We ran LAK on La2CrRu3P4 (P-4m2) (remark: doubtful) and found that its N(E) within ~0.2 eV of EF is 0.495 states/eV per atom, its spin polarization P close to the Fermi level is -1.16 % and its largest single-site spin moment (m_max) is 3.415 μB.

When Ti4CoCu3 (I4mm) is calculated with PBEsol, the N(E) within ~0.2 eV of EF is 0.843 states/eV per atom.